Simulation summary

* inverse spinel O4SnZn2 (Imma, no. 74): r²SCAN strongest IR peak position 375 cm-1, maximum IR mode intensity 1342 km/mol, total infrared intensity 4067 km/mol, highest polar LO phonon frequency 667 cm-1
* Mg4Mo2O9 (C2/c): r2SCAN+U and HSE06 strongest IR peak position 591 cm-1, maximum IR mode intensity 1736 km/mol, total infrared intensity 13484 km/mol, highest polar LO phonon frequency 843 cm-1
* pyrargyrite (Ag3S3Sb): r2SCAN+rVV10 and r2SCAN strongest IR peak position 248 cm-1, maximum IR mode intensity 509 km/mol, total infrared intensity 1389 km/mol, highest polar LO phonon frequency 328 cm-1
* cubic Bi3Ga5O12 (Ia-3d, no. 230): r²SCAN strongest IR peak position 332 cm-1, maximum IR mode intensity 3168 km/mol, total infrared intensity 17303 km/mol, highest polar LO phonon frequency 671 cm-1
* monoclinic B2BaMnO5 (P2_1/c, no. 14): r2SCAN+U and HSE06 strongest IR peak position 1113 cm-1, maximum IR mode intensity 1530 km/mol, total infrared intensity 6690 km/mol, highest polar LO phonon frequency 1470 cm-1
* monoclinic InIrO6Sr2 (C2/m, no. 12): PBEsol+U strongest IR peak position 587 cm-1, maximum IR mode intensity 2095 km/mol, total infrared intensity 9497 km/mol, highest polar LO phonon frequency 697 cm-1
* RbK2Mn2F7 (I4/mmm): r2SCAN+U and HSE06 strongest IR peak position 406 cm-1, maximum IR mode intensity 744 km/mol, total infrared intensity 2419 km/mol, highest polar LO phonon frequency 478 cm-1
* monoclinic La11O24Y5 (C2, no. 5): r²SCAN strongest IR peak position 276 cm-1, maximum IR mode intensity 4417 km/mol, total infrared intensity 36030 km/mol, highest polar LO phonon frequency 560 cm-1
* orthorhombic CuRbS4Y2 (Cmcm, no. 63): r²SCAN strongest IR peak position 243 cm-1, maximum IR mode intensity 866 km/mol, total infrared intensity 3326 km/mol, highest polar LO phonon frequency 338 cm-1
* rhombohedral BiO3Y (R3c, no. 161): r²SCAN strongest IR peak position 266 cm-1, maximum IR mode intensity 983 km/mol, total infrared intensity 4986 km/mol, highest polar LO phonon frequency 579 cm-1
* Hf7ZrO16 (P-1): r²SCAN strongest IR peak position 312 cm-1, maximum IR mode intensity 4532 km/mol, total infrared intensity 25529 km/mol, highest polar LO phonon frequency 804 cm-1
* rhombohedral F6RhY (R-3, no. 148): r²SCAN strongest IR peak position 503 cm-1, maximum IR mode intensity 1281 km/mol, total infrared intensity 2738 km/mol, highest polar LO phonon frequency 631 cm-1